Simulation summary

[r²SCAN+rVV10] Mn-substituted wurtzite ZnO (4.17% cation-site substitution), stress-free, one quasi-random Zn46Mn2O48 cell: density = 5.714 g/cm³
[r²SCAN] near-interface V_O–H defect in the m-HfO₂(001)/a-SiO₂ stack, 0.8 Å into the monoclinic HfO2 from interface 2 (remark: one site in one model; the passivant doesn't stay bonded at the defect; its depth differs with its charge; this method missed its lab check): O-H bond length (charge state +3) = 0.971 Å, harmonic O-H stretch wavenumber (charge state +3) = 3661 cm-1, anharmonic O-H stretch wavenumber (charge state +3) = 3465 cm-1, harmonic O-D stretch wavenumber (charge state +3) = 2666 cm-1, anharmonic O-D stretch wavenumber (charge state +3) = 2561 cm-1
[r²SCAN+rVV10//rev-vdW-DF2] Si loss from SiOCH(CH₃)₂* to give CH₃CH(CH₃)O* and Si* on Si/Ti-terminated Ti₅Si₃(0001) (remark: not checked against measurements; run without spin, with rev-vdW-DF2's change with spin added; the program warned about an electronic state): reaction energy (each species adsorbed separately) = -1.43 eV
[a mean-field microkinetic model on r²SCAN+rVV10//rev-vdW-DF2 (worse than guessing on published processes)] thermal ALD of NiAl on its own Al-terminated (100) face with [NiCl₂(tmeda)] in the first half-cycle and Al(C₂H₅)₃ in the second, doses: 10 Pa for 2 s then 100 Pa for 10 s, with 5 s purges, tmeda: tetramethylethylenediamine (remark: this model missed its lab check; growth from the precursor alone may be false; the precursor already loosens a ligand as it lands; the model has no sink for the precursor's carbon, so any that stays limits growth; the precursor may be bound too weakly, as this method favours another spin; the cycles deposit an excess of the co-reactant's metal, off the film's composition, with solid AlN favoured; the co-reactant alone keeps depositing its own metal): net Al growth per cycle (300 °C) = 1300 atoms/nm², net Ni growth per cycle (300 °C) = 1.1 atoms/nm²
[HISS] Sn replacing In, plus added F, near the interface of an amorphous HfO₂ layer on amorphous In₂O₃, 6.6 Å into the amorphous In2O3 from interface 1 (remark: one site in one model; the passivant doesn't stay bonded at the defect; includes a wider rearrangement of the stack; not checked against measurements): passivation reaction energy (negative if exothermic) exchanging atoms with F2 molecules (Fermi level at mid-gap of amorphous In2O3) = -2.79 eV, passivation reaction energy (negative if exothermic) from HF, releasing 1/2 H2 (Fermi level at mid-gap of amorphous In2O3) = 0.25 eV
[HSE] 4H-silicon carbide, complex of the F interstitial and vanadium on the Si site, 4H polytype, charge -2, spin 1, on the hexagonal site of Si, about Cs symmetry, nucleus: C with 3 Si at 1.83 to 1.84 Å and 1 V at 2.03 Å, 2.03 Å from the atom with the most spin: isotropic ¹³C hyperfine coupling a = -11.5 MHz, axial ¹³C hyperfine coupling b (A∥ = a + 2b) = 1.01 MHz, net spin on the atom (in its Voronoi cell) = 0.013 electrons, net s spin on the atom (in its PAW sphere) = -0.004 electrons, net p spin on the atom (in its PAW sphere) = -0.014 electrons
[rev-vdW-DF2] clean Au(111) single-crystal surface, ordered monolayer of the phosphonic acid C6H6F9O3P (R-PO(OH)2 → RPO3H* + ½ H2, R = 1H,1H,2H,2H-perfluorohexyl), 3.43 molecules per nm², 1 per cell (remark: this kind of calculation missed its lab check; such tilts were far too large; without the herringbone reconstruction): tilt of the tails from the surface normal = 41 degrees
[r²SCAN] non-crystalline Ga-Zn oxide of metal composition Ga:Zn = 1:5, O atom (bonded to 1 Ga and 3 Zn; 3.25 Å from the defect) at interstitial H (charge +1; as a hydroxyl; nearest metals Ga at 2.4 Å, Zn at 2.4 Å, Zn at 2.5 Å, Ga at 2.6 Å and Zn at 2.7 Å) (remark: such values missed their lab check; a learned potential made the glass): quadrupole coupling C_Q of ¹⁷O = -2.88 MHz, field-gradient asymmetry η = 0.36
[HSE06 on r²SCAN geometries] amorphous oxide with a metal composition of In:Ga:Zn = 1:1:2, Ga atom (bonded to 4 O; 3.21 Å from the defect) at an O vacancy (charge +2; the missing O was bonded to 2 In and 1 Ga; nearest metals In at 2.3 Å, In at 2.3 Å, Ga at 3.2 Å, Ga at 3.3 Å and Ga at 3.3 Å) (remark: such values missed their lab check; a learned potential made the glass; includes a lasting rearrangement of the glass): quadrupole coupling C_Q of ⁷¹Ga = -18.0 MHz
[r²SCAN+rVV10//rev-vdW-DF2] reaction Ti(C6H6)2* → Ti(cyclo[CCHCHCHCHCH])(C6H6)* + H* on Si-terminated C54-TiSi2(111) precovered with 17.6 Ti per nm², 1.82 nm² cell (remark: the same calculation in rev-vdW-DF2 missed its lab check on clean surfaces' barriers; the surface itself rearranges): energy of the transition state relative to the gas-phase reactant = -4.30 eV, energy of the transition state less that on the clean surface, both relative to the gas = -3.75 eV
[rev-vdW-DF2] uncovered (111) face of rhodium, band of the antisymmetric Rh-O stretch of O bonded to three Rh (4 modes per cell) at the reacting site after the step O2 → O* + O* (O2 dissociates at its O-O bond), 1.0 nm² cell (remark: the product may have lower forms): mean length of the stretching bonds = 1.995 Å
[ωB97M-V//ωB97X-D3(BJ)] gas-phase abstraction from SiH₂Cl₂ by atomic bromine to form SiHCl₂ and HBr (remark: this method missed its lab check on activation energies; the saddle lies below the separated products): activation enthalpy at 298 K (from separated reactants, doublet path) = 26.3 kJ/mol
[r²SCAN] 2H-aluminum nitride, S_N-B_Al associate, charge +1, atom: B with 3 N at 1.60 Å and 1 S at 2.06 Å, part of the defect: Bader charge of B (ground state) = 2.09 e
[transition-state theory on r²SCAN+rVV10] a single Ru adatom on Ru(0001) with a quarter monolayer of I (remark: not checked against measurements; the search for paths was incomplete; functionals disagree on its spin; the slab's magnetism may be an artefact; the added element's arrangement is assumed): rate per path of hopping in the easiest direction (25 °C) = 36000 s⁻¹, rate per path of hopping in the easiest direction (100 °C) = 1.4e+06 s⁻¹, rate per path of hopping in the easiest direction (250 °C) = 8.6e+07 s⁻¹, rate per path of hopping in the easiest direction (400 °C) = 8.5e+08 s⁻¹
[r²SCAN] Ag diffusion along the coincidence interface of Rh(111) with Al-terminated α-Al2O3(0001), matched at 3:1 surface cells, rotated by 30°, Al2O3 strained by -2.2% and -2.2% (remark: this method missed its lab check; an idealized interface; the cell's two interfaces act on each other across the thin layer): migration barrier of the pair of substitutional Ag and a vacancy on Rh sites (along [-101]) = 1.74 eV, migration barrier of the pair of substitutional Ag and a vacancy on Rh sites (along [1-21]) = 1.74 eV
[r²SCAN] IrAl₃ [P6₃/mmc], self-supporting film (orientation (112̄0), thickness 0.43 nm), 2 atomic layers, 300 K, current along [1-100] (remark: not checked against measurements): ballistic conductance per width (Fermi level shifted by -0.2 eV) = 2.69 G₀/nm, ballistic conductance per width (Fermi level shifted by -0.1 eV) = 2.26 G₀/nm, ballistic conductance per width (Fermi level shifted by +0.1 eV) = 3.85 G₀/nm, ballistic conductance per width (Fermi level shifted by +0.2 eV) = 3.56 G₀/nm
[HSE06 on r²SCAN geometries] non-crystalline In-Ga oxide of metal composition In:Ga = 3:1, Ga atom (bonded to 4 O; 3.34 Å from the defect) at an O vacancy (charge +2; the missing O was bonded to 3 In and 1 Ga; nearest metals In at 2.1 Å, Ga at 2.4 Å, In at 2.5 Å, In at 2.7 Å and Ga at 3.3 Å) (remark: such values missed their lab check; a learned potential made the glass): quadrupole coupling C_Q of ⁷¹Ga = 11.1 MHz
[TASK] interstitial H near the interface of HfO2 on Si(001), 0.1 Å into the amorphous HfO2 from interface 2, the lower (001) face of Si against HfO2, bonded to 1 O at charge +1, bonded to 1 H at charge -1 (remark: one site in one model; the defect moves or rebonds away from this site; its depth differs with its charge; the same calculation in HSE06 missed its lab check): transition level above valence band of Si (+1/-1) = 0.55 eV
[r²SCAN+rVV10] Si-topped Ge(001)-2×1 surface, otherwise H-passivated, band of the bend of SiH bonded to two Ge (mixed with the bend of H bonded to two Si; the lower in wavenumber of 2 such; one mode per cell) at the reacting site after the step Cl* + H* → HCl(g) (with both atoms from the first of two neighbouring top atoms that aren't dimerised (SiH-Cl and SiH-H); each site atom also has an outer H), 2.6 nm² cell (remark: not checked against measurements; the product may have lower forms): infrared intensity (per cell, field normal to the surface) = 0.0 km/mol
[PBEsol on HSE06 geometries] zircon (ZrSiO₄), N_O, charge +2, spin 1/2, about C1 symmetry, nucleus: Zr with 8 O at 2.04 to 2.53 Å, 3.43 Å from the atom with the most spin (remark: a lower, rearranged state exists; the isotropic part lacks core polarization): axial ⁹¹Zr hyperfine coupling b (A∥ = a + 2b) = -1.32 MHz
[HSE06 on r²SCAN geometries] amorphous In-Ga-Zn oxide (In:Ga:Zn = 3:2:1), O atom (bonded to 4 In; 2.98 Å from the defect) at an O vacancy (charge 0; the missing O was bonded to 3 In; nearest metals In at 1.9 Å, In at 1.9 Å, In at 2.5 Å, In at 3.0 Å and Ga at 3.4 Å) (remark: such values missed their lab check; a learned potential made the glass): quadrupole coupling C_Q of ¹⁷O = -3.32 MHz
[r²SCAN] bixbyite yttrium oxide, Hᵢ-Hf_Y associate, charge 0, C1 symmetry, atom: the defect's H, with 4 Y and 6 O as neighbours: on-site force constant (stiffest axis, with all other atoms held) = 4.97 eV/Å², on-site force constant (middle axis, with all other atoms held) = 4.45 eV/Å², on-site force constant (softest axis, with all other atoms held) = 3.12 eV/Å², harmonic zero-point energy with H less that with D = 57 meV
[LAK on r²SCAN geometries] amorphous oxide with a metal composition of In:Ga:Zn = 2:1:2, H atom (neighbours Ga at 1.71 Å (which has 4 O), Ga at 1.87 Å (4 O); nearest O at 2.45 and 2.65 Å) at an O vacancy holding one H (charge -1; as H on metal; the missing O was bonded to 2 In and 1 Ga; nearest metals Ga at 1.6 Å, In at 1.6 Å, In at 2.8 Å, Ga at 3.2 Å and Zn at 3.5 Å) (remark: such values missed their lab check, which had only other elements; a learned potential made the glass; it may ionize in a larger cell; metals trap two of the electrons, and in HSE06 such forms are almost never as stable as charge +1): quadrupole coupling C_Q of ²H = 0.071 MHz, field-gradient asymmetry η = 0.09
[HSE06 on r²SCAN geometries] amorphous In-Ga-Zn oxide (In:Ga:Zn = 1:3:2), O atom (bonded to 1 In, 1 Ga and 1 Zn at 1.84 to 2.15 Å), defect-free, quenched sample 6 (remark: such values missed their lab check; a learned potential made the glass): quadrupole coupling C_Q of ¹⁷O = 4.09 MHz
[GGA-PBEsol] a-SiO₂ with 4.1 surface OH sites per nm², band of the symmetric C-H stretch of CH3 bonded to O (3 modes per cell) at the reacting site after the step O-H* + Si(nPr)(OMe)3 → O-Si(OMe)3* + C3H8, 1.5 nm² cell (remark: not checked against measurements; one small patch, and a learned potential made the glass; the product may have lower forms): infrared intensity (per cell, field normal to the surface) = 26 km/mol
[HSE] HfO₂ (hafnium oxide) [Pca2₁], Y_Hf, charge 0, spin 1/2, about C1 symmetry, nucleus: O with 3 Hf at 2.05 to 2.15 Å, 2.71 Å from the atom with the most spin (remark: a lower, rearranged state exists; the defect's images may have set the spin's place; the electron may be partly the host's own): isotropic ¹⁷O hyperfine coupling a = -5.46 MHz, axial ¹⁷O hyperfine coupling b (A∥ = a + 2b) = -6.50 MHz, quadrupole coupling eQVzz/h of ¹⁷O = 1.13 MHz, field-gradient asymmetry η = 0.62, net spin on the atom (in its Voronoi cell) = 0.036 electrons, net s spin on the atom (in its PAW sphere) = 0.001 electrons
[r²SCAN] (Sr, Si)-codoped w-GaN with Sr on 25% and Si on 25% of cation sites, stress-free, one quasi-random Ga24Sr12Si12N48 cell (remark: not checked against measurements): longitudinal sound speed along c at open circuit = 6.71 km/s
[harmonic transition-state theory on RPBE//rev-vdW-DF2] reaction Co(iPr-dad)2* → Co(CH3CH(CH3)NCHCNCH(CH3)CH3)(iPr-dad)* + H* on Co/Si-terminated CoSi(100) precovered with 3.8 I per nm², 1.56 nm² cell, iPr-dad: 1,4-diisopropyl-1,4-diazabutadiene (remark: the search may have missed a lower arrangement of the layer; may be too fast, as any rise to the separated fragments isn't counted; the reactant is unbound in this method, so this means little): log10 of the forward rate constant in s⁻¹ (200 °C) = 1.5, log10 of the forward rate constant in s⁻¹ (300 °C) = 3.5, log10 of the forward rate constant in s⁻¹ (400 °C) = 5.0
[r²SCAN] β-gallium oxide [C2/m], Si_Ga-In_Ga associate, charge +1, at a 6-fold site of Ga and a 4-fold site of Ga, C1 symmetry, local vibrational mode: the highest of 4, mainly a stretch of O-Si: share of the mode's kinetic energy (on an O 1.64 Å from the defect's Si) = 0.52, share of the mode's kinetic energy (on the defect's Si) = 0.37, share of the mode's kinetic energy (on an O 1.65 Å from the defect's Si) = 0.05
[r²SCAN] amorphous InGaZnO₄, O atom (bonded to 1 In, 1 Ga and 2 Zn; 3.69 Å from the defect) at interstitial H (charge +1; as a hydroxyl; nearest metals Ga at 2.5 Å, Ga at 2.5 Å, In at 2.8 Å, In at 2.8 Å and Ga at 3.2 Å) (remark: such values missed their lab check; a learned potential made the glass; includes a lasting rearrangement of the glass): quadrupole coupling C_Q of ¹⁷O = 2.18 MHz, field-gradient asymmetry η = 0.71
[r²SCAN] non-crystalline Ga-Zn oxide of metal composition Ga:Zn = 1:1, Zn atom (bonded to 4 O at 1.89 to 2.01 Å), defect-free, quenched sample 3 (remark: such values missed their lab check; a learned potential made the glass): quadrupole coupling C_Q of ⁶⁷Zn = -18.5 MHz, field-gradient asymmetry η = 0.10
[optB88-vdW//rev-vdW-DF2] SiH2F adsorbed on Pt(111) (remark: the same calculation in rev-vdW-DF2 missed its lab check): formation energy (against HF(g), SiH4(g) and H2(g)) = -2.52 eV